With PET-MAD-S 1.6 (machine-learned potential), we obtain for Ge2IrPt [P21/m] a ΔEf of -0.43 eV per atom.
With DFT-PBEsol, we obtain for neutral Zn on the Mn site (Zn_Mn) in AuMnZn2 [I-4m2] (relative to the pure elements, supercell of 32 atoms) a formation energy E_f of -0.21 eV.
Calculations on Mn on a lattice site (Mn_Se) in trigonal Se (with 11.1% manganese) with rVV10 yield a lattice parameter along the a axis of 3.763 angstrom, a c-axis lattice parameter of 5.803 angstrom, a doped-site bond distance d_avg, averaged over the 2 nearest neighbours of 2.508 angstrom and a volume change per atom of -11.38 %.
With DFT-r2SCAN, we obtain for neutral P on the As site (P_As) in AsBInP [Pmm2] (relative to the pure elements, supercell of 32 atoms) a formation energy E_f of -0.25 eV.
Calculations on PtY6Zn5(010) [Cmmm] (t_film = 7.4 Å) with DFT-r2SCAN yield a γ_surf of 1.21 J/m^2.
With rev-vdW-DF2, we obtain for Se8SnV3 [P-3m1] (remark: doubtful: the cell and its end members may not have kept one structure) a ΔE_mix vs. P-3m1 SnSe2 and P-3m1 VSe2 of 93.57 meV atom⁻¹.
With DFT-r2SCAN, we obtain for a Pb-for-Ge substitution (Pb_Ge) (next to 4 Ge) in ordered Ge0.75Si0.25 [Cmcm] (1 of 24 replaced) a computed largest energy gap near the Fermi level of 0.325 eV and a computed electronic gap between occupied and empty levels of 0.325 eV.
With r2SCAN+SOC, we obtain for a Pd-for-Au substitution (Pd_Au) (next to 10 Au and 2 Ni) in Au7Ni [Fm-3m] (1 of 28 replaced) (remark: doubtful) a mean density of states in a window of roughly ±0.4 eV centred on EF of 0.508 states/eV per atom.
Calculations on a Se-for-Mo substitution (Se_Mo) (site 2 of 2) in β′-MoO3 (1 of 8 replaced) with r2SCAN+rVV10 yield a substitutional energy of 7.58 eV.
Calculations on Al substituting for Ga in Ir7Ga [Fm-3m] (1 in 4) with r2SCAN+SOC yield a substitutional energy of -1.31 eV.
Calculations on Ag3Pt13 [P-6m2] with r2SCAN+rVV10+SOC yield a mean density of states in a window of roughly ±0.4 eV centred on EF of 1.001 states/eV per atom.
With DFT-HSE06, we obtain for a neutral Y vacancy (site 1 of 2) in CaY2ZrP4 [P2/m] (32-atom cell, from the pure elements) (remark: doubtful: it includes the strain energy of another functional's geometry) a formation energy E_f of 7.27 eV.